r2SCAN+rVV10 predicts that Tl2SnAs2O6 in P-3m1 has a cell volume per atom of 16.6 Å³ per atom.

r2SCAN+rVV10 gives BiNdSr₂O₆ in P2₁/c a bulk modulus B of 126 GPa.